- rhombohedral ZnAuAlO4 (space group R3m), at 16 GPa: PBEsol density of states within about 0.2 eV of the Fermi energy 0.314 states/eV per atom
- hexagonal Ti2Ga (space group P63/mmc), [11-20] axis strained uniaxially by -1%: PBE density of states within about 0.2 eV of the Fermi energy 1.188 states/eV per atom, E(ε) − E(0) 0.723 meV per atom, uniaxial stress (tension positive) -1.474 GPa
- Ag3Cu3In2 (space group Pmm2), -1% uniaxial strain along [100]: PBEsol density of states within about 0.2 eV of the Fermi energy 0.299 states/eV per atom, E(ε) − E(0) 0.364 meV per atom, uniaxial stress (tension positive) -0.732 GPa
- monoclinic TiNi3Si3Ge (space group Pm): PBE density of states within about 0.2 eV of the Fermi energy 0.580 states/eV per atom
- tetragonal Co2Mn (space group I4/mcm): PBE density of states within about 0.2 eV of the Fermi energy 1.043 states/eV per atom, spin polarisation near the Fermi level 5.90 %, max. atomic spin moment ms 1.217 μ_B
- PtGe (space group F-43m): r2SCAN density of states within about 0.2 eV of the Fermi energy 0.409 states/eV per atom, average vF 9.832 10⁵ m/s
- hexagonal NbMoNi6 (space group P-6m2): r²SCAN+rVV10 density of states within about 0.2 eV of the Fermi energy 0.659 states/eV per atom
- monoclinic Ta2NbN3 (space group Cm), under biaxial strain of -2.4% in the (001) plane: MS2 (remark: doubtful) density of states within about 0.2 eV of the Fermi energy 0.035 states/eV per atom
- trigonal TiNb2MoN4 (space group P-3m1), under biaxial strain of -0.5% in the (0001) plane: PBEsol density of states within about 0.2 eV of the Fermi energy 0.396 states/eV per atom, E(ε) − E(0) 1.211 meV per atom, half-trace of the in-plane stress tensor (compression negative) -3.519 GPa
- hexagonal Fe2OS (space group P-6m2), at 10 GPa: LAK density of states within about 0.2 eV of the Fermi energy 0.549 states/eV per atom, average vF 1.707 10⁵ m/s, spin polarisation near the Fermi level -73.37 %, max. atomic spin moment ms 3.591 μ_B
- GeSn4 (space group R-3m), +1.2% uniaxial strain along [010]: PBEsol density of states within about 0.2 eV of the Fermi energy 0.083 states/eV per atom
- rhombohedral Ga2NP (space group R3m): PBE density of states within about 0.2 eV of the Fermi energy 0.075 states/eV per atom
- CaF2-type CoSi2: PBEsol density of states within about 0.2 eV of the Fermi energy 0.342 states/eV per atom, average vF 7.488 10⁵ m/s, energy difference ΔE with respect to the Cmce phase -22.31 meV per atom
- InGaAs2 (space group R-3m), on the lattice of InGaSb2: PBE density of states within about 0.2 eV of the Fermi energy 0.755 states/eV per atom, average vF 6.234 10⁵ m/s
- Pt2Si (space group P-62m): PW91 density of states within about 0.2 eV of the Fermi energy 0.208 states/eV per atom
- rock-salt SnP (space group Fm-3m), [001] axis strained uniaxially by +1.5%: PBEsol density of states within about 0.2 eV of the Fermi energy 0.312 states/eV per atom, average vF 14.16 10⁵ m/s, E(ε) − E(0) 2.082 meV per atom, uniaxial stress (tension positive) 2.169 GPa
- rhombohedral Sb (space group R-3m), -1.2% biaxial strain in the (0001) plane: r2SCAN (remark: doubtful: the k-mesh, or the interpolation on it, may be too coarse) density of states within about 0.2 eV of the Fermi energy 0.083 states/eV per atom
- NbMoAs2 (space group P-6m2), +1.2% shear strain between [1-100] and [11-20]: r2SCAN density of states within about 0.2 eV of the Fermi energy 0.652 states/eV per atom
- ThCr2Si2-type BaPd2As2 (space group I4/mmm): RPBE density of states within about 0.2 eV of the Fermi energy 0.480 states/eV per atom
- rhombohedral Au2In3Sb (space group R3m), biaxially strained by +2% in the (0001) plane, cell otherwise fixed: PBEsol density of states within about 0.2 eV of the Fermi energy 0.384 states/eV per atom, half-trace of the in-plane stress tensor (compression negative) 2.882 GPa
- orthorhombic IrWO5 (space group Amm2): r2SCAN density of states within about 0.2 eV of the Fermi energy 0.236 states/eV per atom
- AuIn2Sb2 (space group P-3m1), at 1 GPa: PBE (remark: doubtful: the cells may differ in a second way, such as a distortion that only some of them made, so their differences needn't come from the stated change) density of states within about 0.2 eV of the Fermi energy 0.542 states/eV per atom
- rhombohedral FePd (space group R-3m): LDA density of states within about 0.2 eV of the Fermi energy 0.865 states/eV per atom, average vF 3.882 10⁵ m/s, spin polarisation near the Fermi level -64.97 %, max. atomic spin moment ms 2.779 μ_B [experimental value: FePd (CuAuI type, P4/mmm): ordered moment = 2.85 μB (for Fe)]
- cubic Zr (space group Fm-3m): rev-vdW-DF2 density of states within about 0.2 eV of the Fermi energy 1.525 states/eV per atom, average vF 4.802 10⁵ m/s
- NiAs-type AlP, under biaxial strain of +1% in the (0001) plane: r2SCAN (remark: doubtful) density of states within about 0.2 eV of the Fermi energy 0.103 states/eV per atom, E(ε) − E(0) 2.356 meV per atom
- monoclinic Pt4SiGe3 (space group Pm), under biaxial strain of +1% in the (100) plane: PBE density of states within about 0.2 eV of the Fermi energy 0.256 states/eV per atom
- trigonal WMoN2 (space group P-3m1): PBE density of states within about 0.2 eV of the Fermi energy 0.437 states/eV per atom, average vF 7.352 10⁵ m/s
- orthorhombic NiSi (space group Pnma), at 8 GPa: PBE density of states within about 0.2 eV of the Fermi energy 0.254 states/eV per atom
- tetragonal Hf2Si2PI (space group P4mm), [001] axis strained uniaxially by +2%: WC (remark: doubtful) density of states within about 0.2 eV of the Fermi energy 0.203 states/eV per atom
- trigonal W2N (space group P-3m1): r²SCAN+rVV10 density of states within about 0.2 eV of the Fermi energy 0.590 states/eV per atom, average vF 5.011 10⁵ m/s
- AgGaSeTe (space group R3m), on the lattice of InGaSeTe: optB88-vdW density of states within about 0.2 eV of the Fermi energy 0.881 states/eV per atom, average vF 3.499 10⁵ m/s
- hexagonal ScB3N4 (space group P-6m2), in the unit cell of AlB3N4: r²SCAN+rVV10 (remark: doubtful) density of states within about 0.2 eV of the Fermi energy 0.159 states/eV per atom